Computed values

triclinic magnesium pyroborate
functional: DFT (r2SCAN)
Pugh's ratio B/G: 1.94
longitudinal sound velocity: 8.62 km/s
shear wave velocity: 4.77 km/s
average sound velocity: 5.31 km/s
Debye characteristic temperature: 747 K
minimum lattice thermal conductivity κ_min: 2.3 W/m·K